Computed values

Crystal	Space group	Theory	Remark	Mean electronic relative permittivity	Long-wavelength refractive index (mean over directions)
Cd5S3SeTe	Imm2, #44	r2SCAN+D3(BJ)	doubtful	6.237	2.497
KSSe2Sn	P-1, #2	r²SCAN	-	5.441	2.333